DFT results

We ran DD-r2SCANH on CS₂ (#166) and found that its calculated band-gap energy is 5.71 eV. When Cu₂HgPbS₂Te₂ (#42) (on the lattice of Cu2HgGeS2Te2) is calculated with HSE06, the calculated band-gap energy is 0.00 eV.